DFT results

r²SCAN gives a (100)-oriented InAl₄Sb₅ surface (I4̄, tetragonal) (14.8 Å film) an electron affinity of 4.38 eV.